HSE06 on r²SCAN geometries run on amorphous InGaZnO4 (cooled at 3 K/ps), O atom (bonded to 1 In and 3 Zn; 2.66 Å from the defect) at an O vacancy holding one H (charge -1; as H on metal; the missing O was bonded to 1 In, 1 Ga and 1 Zn; nearest metals In at 1.7 Å, Ga at 1.8 Å, Zn at 2.1 Å, Zn at 2.8 Å and Ga at 3.1 Å) (remark: such values missed their lab check; a learned potential made the glass; metals trap two of the electrons, and in HSE06 such forms are almost never as stable as charge +1) finished: C_Q (e²qQ/h) of ¹⁷O = -3.05 MHz